formula, symmetry, method, result, measured
MgAu4Zn3, #166, r2SCAN meta-GGA, theoretical density 13.06 g cm⁻³; energy relative to competing phases 6 meV/atom; cohesive energy 2.78 eV atom⁻¹; total density of states (TDOS) at EF 0.23 per eV per atom, -
Pd2Be17, #187, r2SCAN meta-GGA, theoretical density 3.67 g cm⁻³; cohesive energy 3.94 eV atom⁻¹; total density of states (TDOS) at EF 0.181 per eV per atom, -
La3Ac4Po8, #166, r2SCAN+rVV10, theoretical density 8.31 g cm⁻³; energy relative to competing phases 15 meV/atom; cohesive energy 4.66 eV atom⁻¹; total density of states (TDOS) at EF 0.47 per eV per atom, -
AgAsS2, #9, r2SCAN+rVV10, theoretical density 4.94 g cm⁻³; energy relative to competing phases 17 meV/atom; cohesive energy 3.26 eV atom⁻¹, "AgAsS2 (smithite, C2/c): density = 4.88 g/cm³"
MnCrVO6, #102, r2SCAN+U, theoretical density 4.89 g cm⁻³; energy relative to competing phases 42 meV/atom, -
SrV2O6, #12, r2SCAN meta-GGA, theoretical density 4.02 g cm⁻³; energy relative to competing phases 33 meV/atom; cohesive energy 5.92 eV atom⁻¹, -
LiAgPb, #194, r2SCAN meta-GGA, theoretical density 8.36 g cm⁻³; energy relative to competing phases 60 meV/atom; cohesive energy 2.57 eV atom⁻¹; total density of states (TDOS) at EF 0.28 per eV per atom, -
V2WO8, Cmm2, r2SCAN+rVV10, theoretical density 4.91 g cm⁻³; energy relative to competing phases 41 meV/atom; cohesive energy 6.13 eV atom⁻¹, -
WMoS4, Pmma, r2SCAN+D4, theoretical density 6.20 g cm⁻³; energy relative to competing phases -3 meV/atom, -
Ag4Zn, #62, r2SCAN meta-GGA, theoretical density 9.93 g cm⁻³; energy relative to competing phases 15 meV/atom; cohesive energy 2.60 eV atom⁻¹; total density of states (TDOS) at EF 0.25 per eV per atom, -
Zr3SnO8, #121, r2SCAN meta-GGA, theoretical density 6.32 g cm⁻³; energy relative to competing phases 54 meV/atom; cohesive energy 6.81 eV atom⁻¹, -
LaMg2Pd, #63, r2SCAN meta-GGA, theoretical density 5.13 g cm⁻³; energy relative to competing phases -29 meV/atom; cohesive energy 3.40 eV atom⁻¹; total density of states (TDOS) at EF 0.52 per eV per atom, -